Computed values

SOGGA predicts that the (0001) surface of Co3Ga2Al2 (R-3m) (12.8 Å film) has a specific surface energy of 1.7 J/m².